Simulation summary

With GGA-PBEsol, we obtain for Ag substituting for W in tetragonal WO3 (P4/ncc) (1 in 8) (remark: doubtful) a substitution energy of 13.3 eV.
Calculations on a DyPd2Sn(110) slab (#225) (9.5 Å thick film) with GGA-PBEsol (remark: doubtful) yield a magnetic moment of 1.2 μB/atom.
With LDA (VWN), we obtain for a sheet of trigonal CoSeS (P3m1) (3L) a density of states within about 0.2 eV of the Fermi level of 0.687 states/eV per atom.
With r2SCAN meta-GGA, we obtain for rock-salt InN (Fm-3m) a lattice constant a of 4.655 Å.
With PET-MAD-S 1.6 (machine-learned potential), we obtain for a neutral F interstitial defect (F$_{\mathrm{i}}$) in orthorhombic Ga$_{2}$Al$_{3}$As$_{4}$Sb (Imm2) (30-atom supercell, referenced to the pure elements) a formation energy of -3.1 eV.
Calculations on monoclinic Zr$_{2}$Ti$_{2}$TeSe$_{4}$S$_{3}$ (Pm) with DFT-LDA yield a density of states within about 0.4 eV of the Fermi level of 0.299 states/eV per atom.
Calculations on a Cd-on-La substitution (Cd$_{\mathrm{La}}$) in monoclinic lanthanum orthotantalate (substitution level 1/4) with r2SCAN meta-GGA yield a lattice constant a of 7.645 Å, a lattice constant b of 5.581 Å, a lattice constant c of 7.748 Å and a change in volume per atom of -1.193 %.
With HSE06 hybrid DFT, we obtain for the neutral H self-interstitial (H$_{\mathrm{i}}$) in rhombohedral barium hydride nitride (Ba$_{2}$NH) (R3m) (28 atoms per supercell) a computed widest gap near the Fermi level of 2.121 eV and a computed gap between filled and empty levels of 0.000 eV.